DFT results

HSE06-D3//r²SCAN+rVV10 predicts that HCl adsorbed on α-cristobalite SiO2(101) with 4.9 Si-CH3 per nm² (coverage 0.61 per nm², intact) (remark: not checked against measurements) has an adsorption energy (negative if bound) of -0.34 eV.

rev-vdW-DF2//r²SCAN+rVV10 gives SiH2(NHtBu)2 adsorbed on hydroxylated monoclinic HfO2(-111), with 2.3 terminal OH and 2.3 bridging OH per nm² (coverage 0.76 per nm², intact) (remark: not checked against measurements) an adsorption energy (negative if bound) of -1.24 eV.

HSE06-D3//r²SCAN+rVV10 predicts that NO on the Si(100)-(2×1):Cl surface, one Cl on every dimer atom (coverage 0.85 × 10¹⁴ cm⁻², molecular state) (remark: not checked against measurements; the gap nearly closes, so it's sensitive to the cell and method; at best metastable, as a reacted form is lower in r2SCAN+rVV10) has an adsorption energy (negative if bound) of -0.10 eV.

RPBE-D3//r²SCAN+rVV10 gives CO₂ adsorbed on the amorphous Al₂O₃ surface carrying 7.2 OH per square nanometre (coverage 0.90 × 10¹⁴ cm⁻², molecular state) (remark: not checked against measurements; one small patch, and a learned potential made the glass; the surface is metastable, as it has a lower form; at best metastable, as a reacted form is lower in r2SCAN+rVV10) an adsorption energy (negative if bound) of -0.42 eV.